Compound & Symmetry & System & Functional & Remark & Result \\
\hline
4H-SiC & P63mc & Pd on Si's site, 4H polytype, charge -2, spin 1, on the hexagonal site of Si, about C3v symmetry, nucleus: C with 4 Si at 1.87 to 1.91 Å, 4.8 Å from the atom with the most spin, mean of 3 alike & DD-PBE0 on HSE06 geometries & the ground state is unsure & ¹³C Fermi contact term a 2.54 MHz; anisotropic ¹³C HFC A_aniso (A∥ = A_iso + 2A_aniso) 0.57 MHz; net spin within the atom's Voronoi cell 0.009 electrons \\
cubic diamond (C) & - & defect pair of a substitutional nitrogen atom and a substitutional nitrogen atom (N_C–N_C), charge +1, spin 1/2, about D3d symmetry, nucleus: C with 1 N at 1.48 Å and 3 C at 1.53 to 1.55 Å, 1.48 Å from the atom with the most spin, mean of 6 alike & HSE & - & ¹³C Fermi contact term a -13.2 MHz; anisotropic ¹³C HFC A_aniso (A∥ = A_iso + 2A_aniso) 1.29 MHz; net spin within the atom's Voronoi cell -0.005 electrons; s-projected spin magnetization within the atom's PAW sphere -0.002 electrons; p-orbital spin population in the atom's PAW sphere -0.009 electrons \\